DFT results

Compound  Space group  System  Theory  Remark  Result  experiment
RbKAu2  Amm2, orthorhombic  (010) slab, d_slab = 9.3 Å  r2SCAN meta-GGA  -  average nearest-neighbor distance 3.029 angstrom; film thickness t from the outermost nuclear positions 7.299 angstrom; shortest interatomic contact 2.767 angstrom  -
AuInSTe  Cm, monoclinic  -  HSE06 hybrid DFT  -  volume per atom 29.6 Å^3/atom  -
NbSn2PtSe8  P2/m, monoclinic  -  r2SCAN+D3(BJ)  -  volume per atom 24.7 Å^3/atom  -
CsCaMnCl6  C2, monoclinic  (100) slab, d_slab = 10.4 Å  r2SCAN meta-GGA  -  VBM depth below vacuum 6.98 eV  -
Hf2ZrTi5N8  R3m, rhombohedral  C replacing N (C(N)) (site 2 of 8), 12.5% C substitution  HISS  -  near-Fermi-level density of states (DOS, window half-width ≈ 0.4 eV) 0.273 states/eV per atom  -
beta-SeO2  Pmc21, orthorhombic  Ag replacing Se (Ag(Se)) (site 2 of 2), 1-in-8 replacement  DFT (PBEsol)  -  calculated largest eigenvalue gap in the neighborhood of the Fermi level 2.145 eV; calculated highest occupied to lowest unoccupied eigenvalue gap 0.000 eV  -
Ca3Ir2Si4  C2/m, monoclinic  Ta replacing Ca (Ta(Ca)) (8-fold site), 1-in-9 replacement  DFT (PBEsol)  -  near-Fermi-level density of states (DOS, window half-width ≈ 0.4 eV) 0.427 states/eV per atom  -
VHfTaC3  I4mm  (110) surface, 6.6 Å film  DFT (PBEsol)  -  surface energy per unit area 1.52 J/m²  -
MgLa3Pt2AuIn2  Amm2, orthorhombic  -  DFT (PBEsol)  -  B0 86 GPa  -
W4B3  C2/m  -  HSE06 hybrid DFT  -  calculated band-gap energy 0.00 eV  -
NbSe2  P63/mmc  Lu substituting for Nb (site 2 of 2), 1 in 12  HSE06+D3(BJ)  -  near-Fermi-level density of states (DOS, window half-width ≈ 0.4 eV) 0.488 states/eV per atom  -
Ba2Mg6Ga3  P31m  -  v2-sregTM  -  near-Fermi-level density of states (DOS, window half-width ≈ 0.4 eV) 0.675 states/eV per atom  -
Fe2CoNi5  Pbam, orthorhombic  neutral Co-on-Ni antisite (Co(Ni)) (site 3 of 3), 32-atom supercell  r2SCAN+rVV10  -  near-Fermi-level density of states (DOS, window half-width ≈ 0.4 eV) 0.543 states/eV per atom; DOS spin polarization near EF -50.11 %; total magnetic moment per cell 45.73 μ_B; maximum spin magnetic moment on a single atom 3.125 μ_B  -
NbW3Se7Te  P3m1, trigonal  P replacing Se (P(Se)) (site 4 of 7), 1-in-21 replacement  r2SCAN+D3(BJ)  -  near-Fermi-level density of states (DOS, window half-width ≈ 0.4 eV) 0.257 states/eV per atom  -
PtNi2Si3  R3m  (11-20) surface, 3.7 Å film  HSE12  -  calculated band-gap energy 0.00 eV  -
Rb2NaAsF6  Fm-3m, cubic  neutral Na-on-Rb antisite (Na(Rb)), 40-atom supercell, referenced to the pure elements  DFT (PBEsol)  -  E_form 0.58 eV  -
Nb3VS6  P6322  -  PBEsol+DMFT  -  largest long-lived d-shell local moment in the paramagnetic state 2.151 μ_B; maximum short-time (τ = 0) d-shell moment 2.512 μ_B  -
orthorhombic ZnGeN2  Pna21, orthorhombic  -  DD-RSH-CAM  -  calculated largest eigenvalue gap in the neighborhood of the Fermi level 3.850 eV; calculated highest occupied to lowest unoccupied eigenvalue gap 3.850 eV  band gap = 3.4 eV (vapor-liquid-solid grown, photoluminescence)
Ga3BN3P  P3m1  neutral Ga vacancy (site 1 of 3), 32-atom cell  AM05  doubtful: the moment doesn't fit the electron count, so bands are partly filled on this k-mesh  total magnetic moment per cell 2 μ_B; maximum spin magnetic moment on a single atom 0.602 μ_B  -
MgScPdNi  F-43m  neutral Pd-on-Sc antisite, 32-atom cell, from the pure elements  DFT (PBEsol)  -  E_form 0.90 eV  -
Ba2Bi3SbO8  Cm, monoclinic  -  rev-vdW-DF2  -  calculated band-gap energy 2.61 eV  -
ScCuB  Cmcm, orthorhombic  -  DFT (PBEsol)  -  near-Fermi-level density of states (DOS, window half-width ≈ 0.4 eV) 0.386 states/eV per atom  -
ScTe4  P4/mcc, tetragonal  (100) slab, d_slab = 12.6 Å  HSE06 hybrid DFT  -  VBM depth below vacuum 5.49 eV  -
Ga3NP2  Imm2, orthorhombic  Se replacing P (Se(P)), 1-in-10 replacement  r2SCAN meta-GGA  -  a 3.673 angstrom; unit-cell edge length b 10.97 angstrom; cell parameter along the c axis 5.101 angstrom; average distance from the dopant site to its 4 nearest neighbors 2.499 angstrom; ΔV/V (per-atom volumes) 1.442 %  -
HfNH  F-43m, cubic  (110) slab, d_slab = 10.4 Å  HSE06 hybrid DFT  -  film thickness t from the outermost nuclear positions 9.304 angstrom; shortest interatomic contact 1.902 angstrom  -
Ti2VSi2Ge  Cmmm, orthorhombic  (010) slab, d_slab = 12.8 Å  r2SCAN+SOC  -  calculated band-gap energy 0.00 eV  -
YPdSn  P31m, trigonal  -  GAM  doubtful: it relaxed to a cell whose proportions differ from the given one's by over 8%  near-Fermi-level density of states (DOS, window half-width ≈ 0.4 eV) 0.464 states/eV per atom  -
Mg5ZnO6  R32, rhombohedral  N replacing O (N(O)) (site 1 of 3), 1-in-24 replacement  r2SCAN+rVV10  -  total magnetic moment per cell 1 μ_B; maximum spin magnetic moment on a single atom 0.658 μ_B  -
FeNiSe4  P21/c, monoclinic  -  DFT (PBEsol)  -  shortest interatomic contact 2.332 angstrom  -
Cs2PdS2  Immm, orthorhombic  (010) slab, d_slab = 14.7 Å  HSE06 hybrid DFT  -  calculated band-gap energy 1.80 eV  -
Rb2SSe2  Cmc21, orthorhombic  -  r2SCAN meta-GGA  -  ρ 3.531 g/cm^3; average nearest-neighbor distance 2.685 angstrom; a 7.746 angstrom; unit-cell edge length b 11.16 angstrom; cell parameter along the c axis 7.852 angstrom; mean S–neighbor distance (2 nearest neighbors) 2.247 angstrom  -
CdZn5Te6  Cm  Li substituting for Zn (site 4 of 5), 10% Li  DFT (PBEsol)  -  calculated largest eigenvalue gap in the neighborhood of the Fermi level 1.117 eV; calculated highest occupied to lowest unoccupied eigenvalue gap 0.000 eV  -